vdW-DF-cx run on Pt2SSe3 (Pm, No. 6) finished: relative energy vs. P21/m ordering = 3.121 meV per atom
MACE-MPA-0+D3(BJ) (machine-learned potential) run on In2SSe (Cm, No. 8) finished: relative energy vs. P21/m ordering = -0.436 meV per atom
DFT-LDA run on C4Ta3V (Cmmm, No. 65) (remark: doubtful: it includes the strain energy of another functional's geometry) finished: relative energy vs. P21/m ordering = 0.276 meV per atom
MACE-MPA-0+D3(BJ) (machine-learned potential) run on Hf2Se3Te (Cm, No. 8), Cm configuration finished: relative energy vs. P21/m ordering = -1.434 meV per atom